DFT results

Compound	Space group	Case	Functional	Result
Pb2SnZnTe4	C2/m	-	PBEsol	lattice constant a 14.72 Å; lattice constant b 4.364 Å; lattice constant c 7.553 Å; density 7.696 g/cm³; mean distance to the nearest neighbour 3.003 Å; β of the conventional cell 99.56 °
CsPdO6Cl	P312	-	r2SCAN	volume 15.4 Å³/atom
Pt2Ni3Pb4	P3m1	at 6 GPa	r2SCAN	lattice constant a 4.253 Å; lattice constant c 10.42 Å; density 14.20 g/cm³; mean distance to the nearest neighbour 2.600 Å; shortest distance from Ni to its first shell of neighbours 2.465 Å; longest distance from Ni to its first shell of neighbours 2.810 Å
C18H10Cl2	P-1	at 2 GPa	HSE06+D3	calculated band gap 1.64 eV
rhombohedral Ta₄Ge₃P	R3̄m, no. 166	-	optPBE-vdW	density of states within about 0.2 eV of the Fermi level 0.398 states/eV per atom
RuGa2	Fddd	+0.5% biaxial strain in the (001) plane	r2SCAN	volume 14.1 Å³/atom
tetragonal TiMnIrNi	P4₂/mmc, no. 131	on the lattice of TiMnIrRu	PET-OMat-S (machine-learned potential)	bulk modulus 115 GPa
cubic TiNbZn₄	F4̄3m, no. 216	-3% biaxial strain in the (001) plane	LDA	calculated band gap 0.00 eV
Ni3Au4	I4/mmm	+2.4% uniaxial strain along [100], other dimensions held	PBEsol	density of states within about 0.2 eV of the Fermi level 0.983 states/eV per atom; spin polarisation near the Fermi level -39.05 %; largest spin moment on one atom 0.491 μB; energy relative to the unstrained cell 4.795 meV/atom; uniaxial stress, positive in tension 4.610 GPa
orthorhombic CePt	Cmcm, no. 63	-	PBEsol	longest distance from Pt to its first shell of neighbours 3.152 Å
hexagonal SiSn	P6₃mc, no. 186	+2% biaxial strain in the (0001) plane	B3PW91	calculated band gap 0.86 eV
tetragonal Zn₄O₃S	I4̄2m, no. 121	+1.6% uniaxial strain along [110], other dimensions held	HSE06	calculated band gap 2.25 eV